Crystal	Space group	Method	Net magnetic moment [μB/atom]
D019 PtCo₃	P6₃/mmc, no. 194	r²SCAN	1.51
Mg2Sc3SbS8	R-3m	HSE06	0.00
SnO₂	P4₂/mcm, no. 132	r2SCAN+rVV10	0.00
Ga₂CuHf₁₀Sb₅	Cm, no. 8	r2SCAN+rVV10	0.00